We ran HSE06 (relaxed in HSE06) on an O vacancy in amorphous In-Ga-Zn oxide (In:Ga:Zn = 1:1:2) (162-atom sample no. 5) (remark: a learned potential made the glass; not checked against measurements) and found that its long-range migration barrier from the deepest site (charge +2) is 1.27 eV.
We ran optB88-vdW//rev-vdW-DF2 on the elementary step SiHBr* + * → SiBr* + H* on tetragonal WSi2(112) with Si termination (remark: not checked against measurements; the surface itself rearranges) and found that its reaction energy (each species adsorbed separately) is -0.17 eV.